| compound | case | method | remark | result |
|---|---|---|---|---|
| wz-AlN with a cation-site Sc concentration of 41.7% | ε = -2% (biaxial), (0001) film, Al28Sc20N48 SQS supercell, collective wurtzite-to-wurtzite inversion via the layered-hexagonal geometry | r2SCAN+rVV10 | - | spontaneous polarization (half the charge switched along c) 117.1 μC/cm²; mean travel of the anions relative to the cations 1.150 Å; effective charge of an anion over its travel -2.96 e |
| wurtzite AlN with Sc on 33.3% of the cation sites, with the dopants filling adjacent basal planes in turn | stress-free, Al32Sc16N48 cell, uniform polarization reversal through the layered hexagonal structure | r2SCAN meta-GGA | - | spontaneous polarization (half the charge switched along c) 119.2 μC/cm² |
| wz-Al0.67Sc0.33N with a cation-site B concentration of 8.33% | ε = 0% (biaxial), (0001) film, Al28Sc16B4N48 SQS supercell, collective wurtzite-to-wurtzite inversion via the layered-hexagonal geometry | DFT (PBEsol) | - | spontaneous polarization (half the charge switched along c) 95.5 μC/cm² |
| wurtzite polymorph of ZnO | uniform switching path through layered-hexagonal, (0001) film, ε_biax = -1% | r2SCAN+rVV10 | - | spontaneous polarization (half the charge switched along c) 90.0 μC/cm²; mean travel of the anions relative to the cations 1.322 Å; effective charge of an anion over its travel -1.97 e |
| wz-AlN with a cation-site Gd concentration of 8.33% | ε = +3% (biaxial), (0001) film, Al44Gd4N48 SQS supercell, collective wurtzite-to-wurtzite inversion via the layered-hexagonal geometry | DFT-LDA | - | spontaneous polarization (half the charge switched along c) 112.1 μC/cm² |
| wz-AlN with a cation-site Sc concentration of 45.8% | zero stress, single Al26Sc22N48 SQS, homogeneous polarization switching via the nonpolar h-BN-like phase | DFT (PBEsol) | - | spontaneous polarization (half the charge switched along c) 84.2 μC/cm² |
| wurtzite GaN with Mg on 6.25% of the cation sites and compensating vacancies on 2.08% of the N sites | zero stress, single Ga45Mg3N47 SQS, homogeneous polarization switching via the nonpolar h-BN-like phase | DFT-LDA | - | spontaneous polarization (half the charge switched along c) 132.2 μC/cm² |
| polar orthorhombic (Pca21) Hf0.5Zr0.5O2 | (111) film at 0% biaxial strain, one quasi-random Hf16Zr16O64 cell, uniform polarization reversal with the polar and spacer layers swapping roles | DFT (PBEsol) | not checked against measurements | spontaneous polarization (half the charge switched along c) 54.5 μC/cm² |